{"compound": "gas-phase dissociative electron attachment e⁻ + tBuF → CH3CF(CH2)CH3 + H⁻", "system": "parent molecule: tert-butyl fluoride", "method": "PBE0-D3(BJ)//ωB97X-D3(BJ)", "remark": "not checked against measurements", "thermochemical threshold Eth(0 K) [eV]": 3.65}
{"compound": "gaseous SiH2Br2", "system": "name: dibromosilane", "method": "ωB97M-V//ωB97X-D3(BJ)", "energy change of the cation on relaxation from the neutral geometry [eV]": -0.61}
{"compound": "bare TiN (100) substrate", "system": "C atom (in CH3O2S; bonded to 3 H and S) of reacted MeSO3H (split into CH3O2S (on Ti) and OH (on Ti)), adsorbed at an areal density of 0.86/nm²", "method": "r2SCAN+rVV10", "remark": "other products may be lower", "internuclear distance of the carbon-hydrogen bond [angstrom]": 1.09, "internuclear distance of the carbon-sulfur bond [angstrom]": 1.81, "perpendicular height above the outermost heavy atom of the adsorbate-free substrate [angstrom]": 3.3}
{"compound": "a free-standing (011) film of 6 cation layers cut from polar orthorhombic (Pca21) ZrO2", "system": "polar axis c, with 1 × (F⁻ added on the positive face and O replaced by F on the negative face) per 38 Å² cell", "method": "HSE06 on r2SCAN+rVV10 geometries", "remark": "not checked against measurements; the k-mesh can miss a band edge", "ionization potential (IP) on the positive-polarization side [eV]": 8.94, "E_vac − E_VBM at the negative polar surface [eV]": 6.93, "electron affinity of the positive polar surface [eV]": 3.92, "electron affinity (negative polarization face) [eV]": 1.91, "calculated energy band gap (counting any surface states) [eV]": 5.01}